Simulation summary

Q: What does PBEsol give for scheelite-type WBaO<sub>4</sub>(001) (film thickness 12.5 Å)?
A: The ionization energy is 6.94 eV.

Task: estimate the PBEsol result for wurtzite AlP(11-20) (P6<sub>3</sub>mc) (film thickness 3.9 Å).
Answer: ionization energy 6.01 eV